DFT results

Sn4Sb (space group I41/a), (301) surface; DFT (r2SCAN); γ_surf 0.28 J/m2